{"compound": "wurtzite AlN co-doped with Sr (4.17% of cation sites) and Si (4.17% of cation sites)", "system": "unstressed, disorder represented by a single Al₄₄Sr₂Si₂N₄₈ quasirandom cell", "method": "HSE06 hybrid DFT", "remark": "the same calculation in r2SCAN+rVV10 missed its lab check", "in-plane optical dielectric constant (perpendicular to c)": 4.24, "ion-clamped dielectric constant parallel to c": 4.39}
{"compound": "the reaction CHNH* → CNH* + H* on N-terminated ε-TaN(10-11)", "method": "rev-vdW-DF2", "breaking C-H bond distance at the TS [Å]": 1.85, "modulus of the imaginary harmonic frequency of the transition structure on a rigid slab [1/cm]": 948, "net adsorbate charge at the transition state from Bader analysis [e]": -1.42, "zero-point energy contribution to the forward activation barrier [eV]": -0.19}
{"compound": "bare m-HfO₂(1̄11) surface", "system": "C atom (bonded to 3 H and C; one of 2 alike) of intact adsorbed acetylacetone (enol), θ = 0.76 nm⁻²", "method": "PBEsol ΔSCF on r2SCAN+rVV10 geometries", "remark": "not checked against measurements; at best metastable, as a reacted form is lower", "C 1s CLS (zero at C attached to 3 H and C in gas-phase acacH, with a heavy-atom bond length of 1.49 Å) [eV]": -1.23}
{"compound": "Sr-doped polar orthorhombic HfO₂ (Pca2₁) with Sr on 9.38% of cation sites and charge-compensating vacancies on 4.69% of O sites", "system": "zero stress, single Hf₂₉Sr₃O₆₁ SQS, single domain, axis 1 ∥ long axis, axis 3 ∥ P (fluorite reference)", "method": "r2SCAN+rVV10", "remark": "not checked against measurements; the polar phase is strongly distorted", "elastic tensor component C11 [GPa]": 303, "elastic tensor component C22 [GPa]": 367, "elastic tensor component C33 [GPa]": 334, "elastic tensor component C23 [GPa]": 132, "elastic tensor component C13 [GPa]": 89, "elastic tensor component C12 [GPa]": 132}